DFT results

* Cl-terminated Si(100)-(2×1) (one Cl per dimer atom), surface Si atom (bonded to 3 Si, and to C of the adsorbate; 1.9 Å below the adsorbate-free surface's top heavy atom) beside reacted AlMe2(OiPr) (split into C4H10AlClO (with Cl from the slab, with no bond to the surface) and CH3 (on Si)), at a coverage of 0.85/nm²: PBEsol ΔSCF on r2SCAN+rVV10 geometries (remark: its lab check passed, but had no case like this; other products may be lower) core-level Si 2p3/2 binding energy (from the vacuum level of the adsorbate-free surface, calibrated to one measured line) 105.16 eV, core-level Si 2p3/2 binding-energy shift (relative to the substrate's own line) 0.16 eV